amorphous HfO₂ surface bearing 6.7 OH groups per nm², inhibitor layer of benzoic acid (bound by PhCOOH + OH* → C7H5O2* + H2O), 1.19 nm² periodic slab model by ωB97M-V//r2SCAN+rVV10 (remark: r2SCAN+rVV10 missed its lab check on layers' densities and losses; one patch of a glass that a learned potential made) => reaction energy per added molecule (from 0 to 0.8 per nm²) -0.80 eV